Simulation summary

compound & symmetry & system & theory & result \\
\hline
Mn2PCl & R-3m & at 6 GPa & r2SCAN & calculated E_g 1.72 eV \\
KBa3Ru2O9 & P63/mmc & - & PBE & lowest zone-center optical phonon frequency (negative if imaginary) -62.92 cm⁻¹ \\